{"compound": "tetragonal AuBO2", "space_group": "I-4m2", "method": "r²SCAN", "magnetic moment [μB/atom]": 0.00}
{"compound": "hexagonal Ba2MgMn3N4", "space_group": "P-6m2", "method": "r²SCAN", "calculated band gap [eV]": 0.00}
{"compound": "MnFeF6", "space_group": "C2/c", "method": "r²SCAN+U", "formation energy [eV/atom]": -2.69}
{"compound": "CaLuV2O6", "space_group": "P21", "method": "r²SCAN+U", "density [g/cm³]": 6.32, "energy above competing phases [meV/atom]": -4}
{"compound": "tetragonal Sr2LaSi", "space_group": "P42/n", "method": "r²SCAN", "calculated band gap [eV]": 0.00}
{"compound": "hexagonal Fe9C", "space_group": "P63mc", "method": "r²SCAN", "formation energy [eV/atom]": 0.16}
{"compound": "tetragonal YCu3Ge2", "space_group": "P4/nmm", "method": "r²SCAN", "calculated band gap [eV]": 0.00}
{"compound": "triclinic K2RuNb3O11", "space_group": "P1", "method": "r²SCAN", "density [g/cm³]": 5.01, "energy above competing phases [meV/atom]": 42, "cohesive energy [eV/atom]": 5.85}
{"compound": "monoclinic Bi3GaTe6", "space_group": "C2/m", "method": "r²SCAN+rVV10", "formation energy [eV/atom]": -0.28}
{"compound": "orthorhombic Al4Ge3", "space_group": "Imm2", "method": "r²SCAN", "magnetic moment [μB/atom]": 0.00}
{"compound": "Mg5VO6", "space_group": "C2/m", "method": "r²SCAN+U", "density [g/cm³]": 3.94, "energy above competing phases [meV/atom]": 0}
{"compound": "orthorhombic In2WN4", "space_group": "Pmn21", "system": "NM calculation", "method": "r²SCAN", "volume [Å³/atom]": 16.8}
{"compound": "triclinic Ba6Si", "space_group": "P-1", "method": "r²SCAN", "magnetic moment [μB/atom]": 0.06}
{"compound": "trigonal MnSi2B2O8", "space_group": "P-3c1", "method": "r²SCAN+U", "remark": "the magnetic order is undecided", "largest atomic moment [μB]": 4.40, "magnetisation [T]": 0.44, "lead of parallel spins over the best other order [meV per magnetic atom]": 0.0}
{"compound": "orthorhombic ordered Cs3Te0.5S0.5", "space_group": "Imm2", "method": "r²SCAN+rVV10", "formation energy [eV/atom]": -0.88}
{"compound": "tetragonal CrNb9O7", "space_group": "P4/mmm", "method": "r²SCANh", "remark": "the magnetic order is undecided", "magnetic moment [μB/atom]": 0.03}